Simulation summary

Formula, Case, Theory, Remark, Stiffness tensor element c11 [GPa], Stiffness tensor element c22 [GPa], Stiffness tensor element c33 [GPa], Stiffness tensor element c23 [GPa], Stiffness tensor element c13 [GPa], Stiffness tensor element c12 [GPa]
polar orthorhombic (Pca21) HfO2 with Sn on 3.12% of the cation sites, "stress-free, one quasi-random Hf31SnO64 cell, single domain, axis 1 the long one and 3 along the polarization as counted from fluorite", HSE06, not checked against measurements, 354, 419, 409, 129, 93, 134